Calculated properties

LaCuGeN (P4/nmm) by r2SCAN meta-GGA -> modulus of rigidity 63.8 GPa, modulus of elasticity in tension 163 GPa, Poisson ratio (ν) 0.27, mass density 7.25 g/cc, bulk modulus B 118 GPa, Ranganathan–Ostoja-Starzewski anisotropy index 0.18
CaRu2Si2 (I4/mmm) by r2SCAN meta-GGA -> modulus of rigidity 74.0 GPa, modulus of elasticity in tension 186 GPa, Poisson ratio (ν) 0.25, mass density 5.88 g/cc, bulk modulus B 122 GPa, Ranganathan–Ostoja-Starzewski anisotropy index 0.37